First-principles data

Q: What does r2SCAN on HSE06 geometries give for the Ca_Al-Hf_Al associate in wurtzite AlN (P6₃mc, #186) (charge +1, spin 1/2, about C1 symmetry, nucleus: Al with 4 N at 1.85 to 1.90 Å, 1.9 Å from the atom with the most spin, the higher in isotropic coupling's size of 2 such)?
A: The quadrupole coupling eQVzz/h of ²⁷Al is 5.81 MHz and the net spin on the atom (in its Voronoi cell) is -0.006 electrons.